Computed values

crystal	space group	system	method	remark	defect formation energy [eV]
C1 Cr3 N5 Ti3	P3m1	neutral vacant Cr site (site 1 of 3), 48-atom host supercell, chemical potentials taken from the elemental phases	PET-OMat-S (machine-learned potential)	not the ground state	2.35
Ba5 Bi1 Ge2	I4/mcm	neutral Ge interstitial, 32-atom host supercell, chemical potentials taken from the elemental phases	PBEsol	-	0.11